| Formula | System | Method | Remark | ¹⁷O quadrupole coupling constant (C_Q) [MHz] |
|---|---|---|---|---|
| amorphous indium gallium zinc oxide with an atomic ratio of In:Ga:Zn = 2:1:3 | O atom (bonded to 1 Ga and 3 Zn; 2.88 Å from the defect) at an O vacancy holding two H (charge +2; as one H on metal and a hydroxyl; the missing O was bonded to 3 In and 1 Zn; nearest metals In at 2.0 Å, Zn at 2.3 Å, In at 2.4 Å, In at 2.8 Å and Zn at 2.8 Å) | HSE06 on r²SCAN geometries | such values missed their lab check; a learned potential made the glass; the sign means little, as η is near 1 | 2.79 |
| amorphous In-Ga-O with In:Ga = 1:2 | O atom (bonded to 2 In and 1 Ga; 2.88 Å from the defect) at an O vacancy (charge 0; the missing O was bonded to 2 In and 1 Ga; nearest metals In at 1.6 Å, Ga at 1.8 Å, In at 2.7 Å, Ga at 3.0 Å and Ga at 3.3 Å) | LAK on r²SCAN geometries | such values missed their lab check; a learned potential made the glass | 5.42 |